When the reactant complex of the gas-phase reaction Mo(MeCp)(CO)2(NO) + Si(NH2)4 → Mo(NHSi(NH2)3)(CO)2(NO) + MeCpH (singlet; second reactant: a molecular model of an amino group; surface modeled: silicon nitride; MeCpH: 1-methylcyclopentadiene) is calculated with ωB97X-D3(BJ), the ΔS(298 K, 1 bar) relative to separated reactants is -161.7 J/(mol K) and the net Hirshfeld charge on the first reactant moiety is -0.01 e.
We ran ωB97X-D3(BJ) on the reactant complex of the gas-phase reaction HfCpCl3 + Si(OH)(OSiH3)3 → Hf(OH)Cl3 + Si(OSiH3)3(cyclo[CHCHCHCHCH]) (singlet; second reactant: a molecular model of a lone silanol; surface modeled: silica) and found that its ΔS(298 K, 1 bar) relative to separated reactants is -228.7 J/(mol K) and its net Hirshfeld charge on the first reactant moiety is -0.06 e.
We ran ωB97X-D3(BJ) on the pre-reactive complex for gas-phase ligand exchange between MoH(O)2Br and AlH3 to form MoH2(O)2 and AlH2Br (calculated as a singlet) and found that its ΔS(298 K, 1 bar) relative to separated reactants is -151.5 J/(mol K), its Mo–Al bond length (additional bond between the reactants) is 2.81 Å, its bond order (Mayer) of the additional Mo···Al bonding interaction between the reactants is 0.23, its O–Al bond length (additional bond between the reactants) is 1.92 Å, its bond order (Mayer) of the additional O···Al bonding interaction between the reactants is 0.57 and its net Hirshfeld charge on the first reactant moiety is 0.07 e.
We ran ωB97X-D3(BJ) on the product complex of the gas-phase abstraction Ni(tmeda)Cl2 + Cl → Ni(CH3N(CH3)CH2CHN(CH3)CH3)Cl2 + HCl (doublet; tmeda: tetramethylethylenediamine) (remark: spin-contaminated) and found that its ΔS(298 K, 1 bar) relative to separated reactants is -93.2 J/(mol K), its net Hirshfeld charge on the first reactant moiety is 0.18 e and its α minus β electron population on the first reactant's atoms is 1.00.
When the product complex for the gas-phase protonolysis reaction TaH(CH3O)4 + H2 → TaH2(CH3O)3 + CH3OH (calculated as a singlet) is calculated with ωB97X-D3(BJ), the ΔS(298 K, 1 bar) relative to separated reactants is -112.0 J/(mol K) and the net Hirshfeld charge on the first reactant moiety is -0.01 e.
When the gas-phase adduct of TaH2F3 with H2 preceding protonolysis to TaH3F2 and HF (calculated as a singlet) is calculated with ωB97X-D3(BJ), the ΔS(298 K, 1 bar) relative to separated reactants is -120.1 J/(mol K), the Ta–H bond length (additional bond between the reactants) is 2.10 Å, the bond order (Mayer) of the additional Ta···H bonding interaction between the reactants is 0.24 and the net Hirshfeld charge on the first reactant moiety is -0.11 e.
We ran ωB97X-D3(BJ) on the reactant complex of the gas-phase abstraction Ta(CH3O)5 + NH2 → Ta(CH3O)4(HCHO) + NH3 (doublet) and found that its ΔS(298 K, 1 bar) relative to separated reactants is -146.6 J/(mol K), its Ta–N bond length (additional bond between the reactants) is 2.27 Å, its bond order (Mayer) of the additional Ta···N bonding interaction between the reactants is 0.46, its O–N bond length (additional bond between the reactants) is 2.34 Å, its bond order (Mayer) of the additional O···N bonding interaction between the reactants is 0.20 and its net Hirshfeld charge on the first reactant moiety is -0.11 e.
When the product complex of the gas-phase ligand exchange Ta(N(CH3)2)5 + Si2H6 → TaH(N(CH3)2)4 + CH3N(CH3)SiH2SiH3 (calculated as a singlet) is calculated with ωB97X-D3(BJ), the ΔS(298 K, 1 bar) relative to separated reactants is -205.4 J/(mol K) and the net Hirshfeld charge on the first reactant moiety is 0.09 e.
When the reactant complex of the gas-phase oxidative addition IrCl3 + HI → IrHCl3I (triplet) is calculated with ωB97X-D3(BJ), the ΔS(298 K, 1 bar) relative to separated reactants is -136.7 J/(mol K), the net Hirshfeld charge on the first reactant moiety is -0.36 e and the α minus β electron population on the first reactant's atoms is 1.95.
We ran ωB97X-D3(BJ) on the reactant complex of the gas-phase ligand exchange SiHI2CH3 + Al(CH3)3 → SiI2(CH3)2 + AlH(CH3)2 (singlet) and found that its ΔS(298 K, 1 bar) relative to separated reactants is -167.2 J/(mol K), its I–Al bond length (additional bond between the reactants) is 2.90 Å, its bond order (Mayer) of the additional I···Al bonding interaction between the reactants is 0.27 and its net Hirshfeld charge on the first reactant moiety is 0.23 e.
We ran ωB97X-D3(BJ) on the gas-phase adduct of Ir(OH)3F3 with H2O preceding protonolysis to Ir(OH)4F2 and HF (S = 3/2) and found that its ΔS(298 K, 1 bar) relative to separated reactants is -126.5 J/(mol K), its H–O bond length (additional bond between the reactants) is 1.62 Å, its bond order (Mayer) of the additional H···O bonding interaction between the reactants is 0.17, its net Hirshfeld charge on the first reactant moiety is -0.11 e and its α minus β electron population on the first reactant's atoms is 3.00.
We ran ωB97X-D3(BJ) on the reactant complex of the gas-phase protolysis Ni(Me-amd)2 + HCOOH → Ni(Me-amd)(HCOO) + HMe-amd (singlet; HMe-amd: N,N'-dimethylacetamidine, Me-amd: N,N'-dimethylacetamidinate) and found that its ΔS(298 K, 1 bar) relative to separated reactants is -165.9 J/(mol K) and its net Hirshfeld charge on the first reactant moiety is 0.09 e.
We ran ωB97X-D3(BJ) on an intermediate of the gas-phase reaction Ru(C2H5)Cp(CO)2 + Si(NH2)(OSiH3)3 → Ru(NHSi(OSiH3)3)Cp(CO)2 + C2H6 (singlet, in which the incoming O or N is bound to a CO's carbon; second reactant: a molecular model of an amino group on oxide; surface modeled: silicon oxynitride) and found that its ΔS(298 K, 1 bar) relative to separated reactants is -196.8 J/(mol K), its C–N bond length (additional bond between the reactants) is 1.57 Å, its bond order (Mayer) of the additional C···N bonding interaction between the reactants is 0.47 and its net Hirshfeld charge on the first reactant moiety is 0.01 e.
When the product complex of the gas-phase protolysis InCp + PH3 → In(PH2) + CpH (calculated as a singlet) is calculated with ωB97X-D3(BJ), the ΔS(298 K, 1 bar) relative to separated reactants is -108.9 J/(mol K) and the net Hirshfeld charge on the first reactant moiety is 0.23 e.
When the reactant complex of the gas-phase oxidative addition WCp2 + SiH2Cl2 → W(SiH2Cl)Cp2Cl (triplet electronic state) is calculated with ωB97X-D3(BJ), the ΔS(298 K, 1 bar) relative to separated reactants is -178.4 J/(mol K), the W–Cl bond length (additional bond between the reactants) is 3.23 Å, the bond order (Mayer) of the additional W···Cl bonding interaction between the reactants is 0.25, the C–Si bond length (additional bond between the reactants) is 2.87 Å, the bond order (Mayer) of the additional C···Si bonding interaction between the reactants is 0.14 and the net Hirshfeld charge on the first reactant moiety is 0.58 e.
We ran ωB97X-D3(BJ) on the encounter complex in the gas-phase addition reaction of WOF4 with HF yielding W(OH)F5 (calculated as a singlet) and found that its ΔS(298 K, 1 bar) relative to separated reactants is -112.1 J/(mol K) and its net Hirshfeld charge on the first reactant moiety is -0.16 e.